{"compound": "TiVWNbO₈", "space_group": "Pmmm", "method": "PBE+U", "remark": "doubtful: it includes the strain energy of another functional's geometry", "ΔH_mix relative to TiW₂NbO₈ (Pmmm) and TiV₂NbO₈ (Pmmm) [meV atom⁻¹]": -39.98}